Simulation summary

CaFe2Si2 [I4/mmm], +2% uniaxial strain along [100] | PET-OMat-S (machine-learned potential) | cell volume per atom 16 Å3/atom
Ti-Ta-Ag-Al compound Ti4TaAg3Al2 [P4mm, #99] | MACE-MPA-0 (machine-learned potential) | min. optical phonon freq. at Γ (imag. as negative) 48.60 cm-1
ordered Mg0.5Hg0.5Te [P3m1, #156] | DFT-PBEsol | min. optical phonon freq. at Γ (imag. as negative) 25.13 cm-1 | lattice thermal conductivity at room temperature, averaged over x, y and z 2.120 W m⁻¹ K⁻¹ | κph(300 K) perpendicular to the c axis 2.327 W m⁻¹ K⁻¹ | c-axis κ_lat at room temperature 1.704 W m⁻¹ K⁻¹ | mean κ_lat of the monoisotopic crystal at room temperature 2.134 W m⁻¹ K⁻¹
Ba-Lu compound BaLu3 [P4/mmm, #123] | LAK | density of states N(E) averaged over approximately EF ± 0.2 eV 1.639 states/eV per atom | average band velocity magnitude at EF 2.204 10⁵ m/s
Y2InCu3O6 [C2/m] | DFT-PBEsol | cell volume per atom 15 Å3/atom
ordered GaP0.25As0.75 [P3m1, #156] | DFT (r2SCAN) (remark: doubtful) | c-axis κ_lat at room temperature 28.97 W m⁻¹ K⁻¹
CuAl2-type FeGe2, external pressure of 9 GPa | MACE-MPA-0 (machine-learned potential) | min. optical phonon freq. at Γ (imag. as negative) 128.9 cm-1
Mo2RuNi [Pmmm] | r2SCAN+rVV10 | enthalpy of formation 0.1 eV atom⁻¹